* InGaZnO<sub>4</sub> (amorphous, low density, 5.24 g/cm³), O atom (bonded to 2 Ga and 1 Zn; to 2 Ga and 2 Zn without the defect; 2.74 Å from the defect) at an O vacancy holding one H (charge -1; as H on metal; the missing O was bonded to 2 Ga and 1 Zn; nearest metals Ga at 1.7 Å, Ga at 1.8 Å, Zn at 3.1 Å, Zn at 3.3 Å and In at 3.4 Å): r2SCAN (remark: such values missed their lab check; a learned potential made the glass; metals trap two of the electrons, and in HSE06 such forms are almost never as stable as charge +1) electric quadrupole coupling constant C_Q of the O-17 nucleus -4.06 MHz, quadrupolar asymmetry parameter η<sub>Q</sub> 0.75